clean Ru(0001) surface versus an a-SiO$_2$ surface with 4.1 OH groups per nm², initial uptake of tricarbonyl(2,3-dimethylbutadiene)ruthenium after the inhibitor (dimethylamino)trimethylsilane (100 Pa; a full layer wherever it stays), precursor partial pressure 10 Pa by transition-state theory on rev-vdW-DF2//r2SCAN+rVV10 (no better than guessing on published processes) (remark: this method missed its lab check on sticking probabilities; first steps on ideal surfaces, not a film's selectivity; one patch of a glass that a learned potential made; the slab has a lower form; this approach missed its lab check on selectivity; uptake on Ru(0001) is rough; uptake on SiO2 is rough) → log10 of the uptake rate ratio of Ru(0001) to SiO$_2$ at 150 °C 29.7, log10 of the uptake rate ratio of Ru(0001) to SiO$_2$ at 250 °C 24.2